DFT results

ScBN2 (P3m1) / r2SCAN meta-GGA / hole mass (harmonic mean over directions) 1.192 m_e
tetragonal Pb2TiSnO6 (lead titanium tin oxide) (P4mm), (001) in-plane biaxial strain of -1% / DFT (PBEsol) / energy relative to the unstrained cell 1.436 meV/atom / mean in-plane stress, positive in tension -1.523 GPa
orthorhombic AlGa2PAs2 (Imm2) / MS2 / theoretical band gap 1.60 eV
SrSi2 (P4132) / DFT (PBEsol) (remark: without LO-TO splitting) / top optical phonon 420 cm⁻¹
monoclinic PtNiGeSi (P21) / DFT (PBE) / energy of formation -0.31 eV per atom
orthorhombic CaCuOS (Pmmm), under 20 GPa / PBE+D3(BJ) / density of states within about 0.2 eV of the Fermi level 0.256 states/eV per atom / mean Fermi velocity 6.012 10⁵ m/s
orthorhombic Mg2Cd2S3Se (Cmmm), (010) in-plane biaxial strain of +1% / PET-OMAD-S (machine-learned potential) / energy relative to the unstrained cell 1.704 meV/atom / mean in-plane stress, positive in tension 1.379 GPa
HfZrO4 (R-3m) / DFT (PBE) / volume 10.9 Å³ per atom